Compound; Symmetry; Case; Theory; Remark; Result
MgHgSe2; P-4m2; +3.6% biaxial strain in the (001) plane, other dimensions held; DFT-r2SCAN; -; lowest zone-centre optic mode frequency (negative when imaginary) 43.11 1/cm
SbAsSSe₂; C2/m, #12; -; optB88-vdW; -; formation enthalpy -0.2 eV per atom
Ge3Si2C; I-4m2; at 10 GPa; BEEF-vdW; -; atomic volume 17 Å³ per atom
γ-GaSe; -; uniaxially strained by +2.4% along [11̄00], zero transverse strain; rev-vdW-DF2; -; "elastic strain energy 3.871 meV/atom; longitudinal stress in uniaxial tension (+) or compression (−) 2.054 GPa"
γ-TiAl; P4/mmm; -; DFT-HSE06; without LO-TO splitting; highest-frequency Γ mode without LO–TO splitting 298 1/cm
ZrNiAgAl; P3̄m1, #164; -; PET-OMat-S (machine-learned potential); -; atomic volume 17 Å³ per atom
TaNbPd₄; Pmmm, #47; -; DFT-PBEsol; -; atomic volume 15 Å³ per atom
ZrNb₃C₄; Cmmm, #65; -; DFT-r2SCAN; -; density of states N(E) averaged over approximately E_F ± 0.2 eV 0.341 states/eV per atom
chalcopyrite CuGaTe2; I-42d; +3% uniaxial strain along [110], other dimensions held; DFT-r2SCAN; -; lowest zone-centre optic mode frequency (negative when imaginary) 60.65 1/cm
KNaCd₂BiAs; Imm2, #44; -; DFT-PBEsol; -; "G_H 11.16 GPa; E_Hill 28.84 GPa; frequency of the highest optical mode at Γ in the computed cell 169.3 1/cm; mixing energy relative to KNaCd₂Bi₂ and KNaCd₂As₂ in the P4mm structure 14.65 meV/atom; Poisson's ratio (Voigt–Reuss–Hill average) 0.292; longitudinal sound speed in the polycrystalline material 2.612 km/s"
Y₂IrRh; Fm3̄m, #225; -; PBEsol+DMFT; -; "maximum long-time d-shell magnetic moment in the paramagnetic phase 0.072 μ_B; maximum instantaneous local moment of a d shell 1.182 μ_B; quasiparticle mass enhancement factor m*/m_b 1.077"
ScAl3N4; Amm2; -1% biaxial strain in the (010) plane; DFT-PBEsol; -; "elastic strain energy 2.467 meV/atom; direction-averaged in-plane stress σ_ip (positive for tension) -3.343 GPa"
TaRhIr₂; P4/mmm, #123; -; DFT-r2SCAN; -; "density of states N(E) averaged over approximately E_F ± 0.2 eV 0.352 states/eV per atom; Fermi-surface average of v_F 6.448 10⁵ m/s; orientationally averaged unscreened plasma frequency 5.388 eV; free-carrier plasma energy in the ab plane 5.473 eV; c-axis Drude plasma frequency 5.214 eV; direction-averaged ρλ 12.47 10⁻¹⁶ Ω m²"
Li₂ZnBr₄; I4̄, #82; -; DFT-PBEsol; -; "stiffness matrix element C44 8.55 GPa; frequency of the highest optical mode at Γ in the computed cell 329.0 1/cm; Poisson's ratio (Voigt–Reuss–Hill average) 0.302; longitudinal sound speed in the polycrystalline material 2.516 km/s; shear sound speed (polycrystalline) 1.340 km/s; Debye temperature (elastic) 149.6 K"
MoRh₂Al₃; P4/mmm, #123; -; DFT-r2SCAN; without LO-TO splitting; highest-frequency Γ mode without LO–TO splitting 406 1/cm
SnSi₄Ge₂C; Pm, #6; (001) biaxial strain, ε = -1%; optPBE-vdW; -; atomic volume 20 Å³ per atom